Calculated properties

With r2SCAN, we obtain for the arsenic dangling bond (backed by two gallium atoms and one indium atom) with added hydrogen near the interface of In0.5Ga0.5As(110) with Al2O3 (interface 1 (upper (110) face of In0.5Ga0.5As under Al2O3), 0.6 Å into In0.5Ga0.5As) (remark: one site in one model; the defect moves or rebonds away from this site; a lower structure may be missing; not checked against measurements) a binding energy (positive if bound) relative to interstitial H 8.0 Å into the In0.5Ga0.5As (Fermi level at the VBM of In0.5Ga0.5As) of 0.41 eV, a binding energy (positive if bound) relative to interstitial H 8.0 Å into the In0.5Ga0.5As (Fermi level at mid-gap of In0.5Ga0.5As) of 0.41 eV and a binding energy (positive if bound) relative to interstitial H 8.0 Å into the In0.5Ga0.5As (Fermi level at the CBM of In0.5Ga0.5As) of 0.41 eV.